{"compound": "HfO2", "space_group": "Pca21", "system": "interstitial As", "method": "G0W0@r2SCAN + r2SCAN relaxation energies", "remark": "a lower state may be missing; the guest may have taken a host atom's site; the host's gap may be too narrow; not converged with the cell's size; not checked against measurements", "charge-state transition level (1−/3−) referenced to the VBM [eV]": 4.19}
{"compound": "reaction RuCp2(g) + 25/3 O3(g) → Ru(s) + 10 CO2(g) + 5 H2O(g)", "method": "RPBE//rev-vdW-DF2", "remark": "this method missed its lab check, putting depositions too far uphill", "ΔEel for the reaction [eV]": -64.16, "reaction Gibbs energy at 200 °C with all gaseous species at partial pressures of 1 bar [eV]": -67.54, "reaction Gibbs energy at 300 °C with all gaseous species at partial pressures of 1 bar [eV]": -68.34, "reaction Gibbs energy at 400 °C with all gaseous species at partial pressures of 1 bar [eV]": -69.12}